Simulation summary

| Formula | Functional | Remark | Thermochemical onset at 0 K [eV] |
|---|---|---|---|
| the gas-phase ion-pair formation e⁻ + SiH(NMe2)2 → SiH(NMe2)⁻ + NMe2⁺ (rearranged) + e⁻ | ωB97M-V//ωB97X-D3(BJ) | not checked against measurements | 7.84 |
| gas-phase dissociative electron attachment e⁻ + SbMe2(OSiMe3) → SbMe(OSiMe3) + CH3⁻ | CCSD(T)//ωB97X-D3(BJ) | not checked against measurements | 2.48 |